α-cristobalite SiO2(101) with 4.9 single silanols per nm², butanethiol adsorbed, 1.63 nm² cell, gas at 10 Pa by transition-state theory on optB88-vdW//r2SCAN+rVV10 (remark: not checked against measurements) → log10 θeq of the intact molecule at 250 °C, neglecting reactions -6.2
a-Si3N4 with 4.3 NH2/nm² and 4.3 NH/nm², (cyclopentadienyl)tris(dimethylamido)hafnium adsorbed on a full inhibitor layer of benzotriazole (bound by benzotriazole + NH2* → C6H4N3* + NH3; 3.4 per nm²), 1.16 nm² slab cell, gas phase at 10 Pa by transition-state theory on ωB97M-V//r2SCAN+rVV10 (remark: not checked against measurements; one patch of a glass that a learned potential made; the slab has a lower form; with estimated vibrations) → log10 θeq of the intact molecule at 250 °C, neglecting reactions -7.8
bare TiN(100), MoO2Cl2 adsorbed on a full inhibitor layer of butanal (bound by butanal → C4H7O* + ½ H2; 5.6 per nm²), less one molecule per cell,, 1.78 nm² cell, gas at 10 Pa by transition-state theory on rev-vdW-DF2//r2SCAN+rVV10 (remark: not checked against measurements; with estimated vibrations) → log10 θeq of the intact molecule at 400 °C, neglecting reactions -4.3
clean ruthenium (0001) surface, MoCl5 adsorbed on a full inhibitor layer of 3-hexyne (bound by hexyne → C6H9* + ½ H2; 3.2 per nm²), 1.57 nm² slab cell, gas phase at 10 Pa by transition-state theory on optB88-vdW//r2SCAN+rVV10 (remark: not checked against measurements; each molecule is taken to wait as the bound ion; the adsorbed precursor is ionized, so this holds only at about one per cell; with estimated vibrations) → log10 θeq of the intact molecule at 400 °C, neglecting reactions -2.3
amorphous Al2O3 with 7.2 OH per nm², W(CO)6 adsorbed on a full inhibitor layer of aniline (bound by aniline + OH* → C6H6N* + H2O; 4.5 per nm²), 1.11 nm² cell, gas at 10 Pa by transition-state theory on rev-vdW-DF2//r2SCAN+rVV10 (remark: not checked against measurements; one patch of a glass that a learned potential made; the slab has a lower form; with estimated vibrations) → log10 θeq of the intact molecule at 250 °C, neglecting reactions -10.6
W(110), with half a layer of O in threefold hollows (2×1), H2 adsorbed, 1.13 nm² cell, gas at 10 Pa by transition-state theory on r2SCAN+rVV10 (remark: not checked against measurements) → log10 θeq of the intact molecule at 250 °C, neglecting reactions -6.5